Cd₂Re₃Mn₃Ge₄ [Cmmm, orthorhombic] by HSE06 → ΔH_f 0.22 eV per atom
SnGeS2Se2 [Cm] by rev-vdW-DF2 → ΔH_f -0.29 eV per atom
GaCdCuS₃ [Cm, monoclinic] by r²SCAN → ΔH_f -0.74 eV per atom
Mg2ZnSn5O8 [Pmm2] by r²SCAN (remark: doubtful: it includes the strain energy of another functional's geometry) → ΔH_f -1.60 eV per atom
PtNiPdSi₂ [Pmc2₁, orthorhombic] by HSE06 → ΔH_f -0.64 eV per atom
YLaCa₂ [P4mm, tetragonal] by vdW-DF-cx (remark: doubtful: it includes the strain energy of another functional's geometry) → ΔH_f 0.06 eV per atom
RuSn3Pb5 [Amm2] by HSE06 → ΔH_f 0.07 eV per atom
RuGd₇I₁₂ [R3̄, rhombohedral] by PBEsol → ΔH_f -1.46 eV per atom
Zn4Cd6SeSTe8 [P1] by r²SCAN (remark: doubtful: it includes the strain energy of another functional's geometry) → ΔH_f -0.59 eV per atom
ScY₂N₃ [P3̄m1, trigonal] by PBEsol → ΔH_f -1.87 eV per atom
Zr3TiNb2Sb2 [I4mm] by r²SCAN+SOC → ΔH_f -0.42 eV per atom
MgCs₂I₄ [I4/mmm, tetragonal] by vdW-DF2 → ΔH_f -1.65 eV per atom
Ga₃In₂NiY₃ [P6̄2m, hexagonal] by HSE06 (remark: doubtful: it includes the strain energy of another functional's geometry) → ΔH_f -0.63 eV per atom
CsSbF₄ [C2, monoclinic] by r²SCAN → ΔH_f -2.72 eV per atom
HfMgO₃ [R3̄, rhombohedral] by r²SCAN+D3(BJ) → ΔH_f -3.45 eV per atom
RhSb₃Se₈ [R3̄m, rhombohedral] by HSE06+D3(BJ) (remark: doubtful: it includes the strain energy of another functional's geometry) → ΔH_f -0.28 eV per atom
Cu₄AlTa [F4̄3m, cubic] by RPA@r²SCAN → ΔH_f 0.07 eV per atom
AgTaSeS2 [Cmcm] by PET-OMAD-S (machine-learned potential) → ΔH_f -0.65 eV per atom
Sc3Zn4Sn2 [P-62m] by MACE-MPA-0 (machine-learned potential) → ΔH_f -0.43 eV per atom
La₅NO₂Se₂S₂ [C2/m, monoclinic] by r²SCAN → ΔH_f -2.80 eV per atom
Au₈PdMg₂ [C2/m, monoclinic] by r²SCAN+rVV10 (remark: doubtful: it includes the strain energy of another functional's geometry) → ΔH_f -0.33 eV per atom
Ba₄C₂N₄Br₂ICl [P1, triclinic] by PET-MAD-S 1.6 (machine-learned potential) → ΔH_f -1.73 eV per atom
Au₄SrBa [Immm, orthorhombic] by PET-OMat-S (machine-learned potential) → ΔH_f -0.75 eV per atom
Co₅Pt₄Mn [P4/m, tetragonal] by PET-OMat-S (machine-learned potential) → ΔH_f -0.10 eV per atom